First-principles data

wurtzite GaN, nearest-neighbor Fᵢ–P_N pair, most favourable atomic arrangement for each defect charge
functional: HSE06
remark: not checked against measurements
minimum eigenvalue of the elastic dipole tensor P(q = -1), electron chemical potential at the VBM (positive for a defect that expands the host): 25.2 eV
elastic dipole P_mid (intermediate eigenvalue, positive for outward expansion of the crystal), charge -1, E_F = VBM: 27.2 eV
highest elastic dipole principal value for the defect with charge -1, Fermi level at the top of the valence band (expansion positive): 30.7 eV

bixbyite In2O3 (Ia-3), interstitial O next to interstitial O, in its lowest form at each charge
functional: DD-r²SCAN
remark: not checked against measurements
minimum eigenvalue of the elastic dipole tensor P(q = -2), electron chemical potential at the VBM (positive for a defect that expands the host): 17.4 eV
elastic dipole P_mid (intermediate eigenvalue, positive for outward expansion of the crystal), charge -2, E_F = VBM: 20.9 eV
highest elastic dipole principal value for the defect with charge -2, Fermi level at the top of the valence band (expansion positive): 22.2 eV

khatyrkite (CuAl₂), point defect Pt_Cu
functional: r2SCAN
remark: not checked against measurements
algebraically smallest eigenvalue of P_ij, the elastic dipole tensor (positive if the crystal expands): 3.5 eV
intermediate principal elastic dipole component (sign convention: positive = expansive): 3.5 eV
largest principal value of the elastic dipole tensor (positive for lattice expansion): 5.0 eV

hexagonal La₂O₃, point defect C_La, most favourable atomic arrangement for each defect charge
functional: HSE06
remark: not checked against measurements
minimum eigenvalue of the elastic dipole tensor P(q = +1), electron chemical potential at the VBM (positive for a defect that expands the host): -3.0 eV
elastic dipole P_mid (intermediate eigenvalue, positive for outward expansion of the crystal), charge +1, E_F = VBM: -2.6 eV
highest elastic dipole principal value for the defect with charge +1, Fermi level at the top of the valence band (expansion positive): 7.8 eV

monoclinic HfO₂ (#14), nearest-neighbor V_O–C_O pair, most favourable atomic arrangement for each defect charge
functional: HSE06
remark: the supercell may bias an open shell's anisotropy; not checked against measurements
minimum eigenvalue of the elastic dipole tensor P(q = -1), electron chemical potential at the VBM (positive for a defect that expands the host): 3.1 eV
elastic dipole P_mid (intermediate eigenvalue, positive for outward expansion of the crystal), charge -1, E_F = VBM: 4.1 eV
highest elastic dipole principal value for the defect with charge -1, Fermi level at the top of the valence band (expansion positive): 8.8 eV

4H-SiC, point defect Ni_Si, most favourable atomic arrangement for each defect charge
functional: HSE06
remark: not checked against measurements
algebraically smallest eigenvalue of P_ij, the elastic dipole tensor, in the 0 charge state (positive if the crystal expands): -2.5 eV
intermediate principal elastic dipole component, charge 0 (sign convention: positive = expansive): 5.0 eV
largest principal value of the elastic dipole tensor in charge state 0 (positive for lattice expansion): 5.6 eV

wurtzite AlN, point defect Crᵢ, in the lowest-energy configuration along its migration path
functional: PBEsol
remark: the supercell may bias an open shell's anisotropy; not checked against measurements
algebraically smallest eigenvalue of P_ij, the elastic dipole tensor, in the 0 charge state (positive if the crystal expands): 2.6 eV
intermediate principal elastic dipole component, charge 0 (sign convention: positive = expansive): 13.3 eV
largest principal value of the elastic dipole tensor in charge state 0 (positive for lattice expansion): 13.3 eV

Si₂N₂O (#36), point defect Co_Si, most favourable atomic arrangement for each defect charge
functional: HSE06
remark: the supercell may bias an open shell's anisotropy; not checked against measurements
algebraically smallest eigenvalue of P_ij, the elastic dipole tensor, in the 0 charge state (positive if the crystal expands): 4.2 eV
intermediate principal elastic dipole component, charge 0 (sign convention: positive = expansive): 6.8 eV
largest principal value of the elastic dipole tensor in charge state 0 (positive for lattice expansion): 7.5 eV

zincite (ZnO), nearest-neighbor F_O–Cu_Zn pair, most favourable atomic arrangement for each defect charge
functional: HSEsol
remark: not checked against measurements
algebraically smallest eigenvalue of P_ij, the elastic dipole tensor, in the 0 charge state (positive if the crystal expands): 3.5 eV
intermediate principal elastic dipole component, charge 0 (sign convention: positive = expansive): 5.9 eV
largest principal value of the elastic dipole tensor in charge state 0 (positive for lattice expansion): 6.0 eV

theta-Al₂O₃ (#12), point defect Ga_Al, most favourable atomic arrangement for each defect charge
functional: r2SCAN
remark: not checked against measurements
algebraically smallest eigenvalue of P_ij, the elastic dipole tensor, in the 0 charge state (positive if the crystal expands): 2.8 eV
intermediate principal elastic dipole component, charge 0 (sign convention: positive = expansive): 2.9 eV
largest principal value of the elastic dipole tensor in charge state 0 (positive for lattice expansion): 3.3 eV

monoclinic Ga₂O₃, nearest-neighbor Li_Ga–Cl_O pair, most favourable atomic arrangement for each defect charge
functional: r2SCAN
remark: the supercell may bias an open shell's anisotropy; not checked against measurements
minimum eigenvalue of the elastic dipole tensor P(q = +1), electron chemical potential at the VBM (positive for a defect that expands the host): 7.4 eV
elastic dipole P_mid (intermediate eigenvalue, positive for outward expansion of the crystal), charge +1, E_F = VBM: 12.6 eV
highest elastic dipole principal value for the defect with charge +1, Fermi level at the top of the valence band (expansion positive): 13.9 eV

HfSiO₄ (#141), point defect Naᵢ, in the lowest-energy configuration along its migration path
functional: HSE06
remark: not checked against measurements
minimum eigenvalue of the elastic dipole tensor P(q = +1), electron chemical potential at the VBM (positive for a defect that expands the host): 3.5 eV
elastic dipole P_mid (intermediate eigenvalue, positive for outward expansion of the crystal), charge +1, E_F = VBM: 10.8 eV
highest elastic dipole principal value for the defect with charge +1, Fermi level at the top of the valence band (expansion positive): 17.3 eV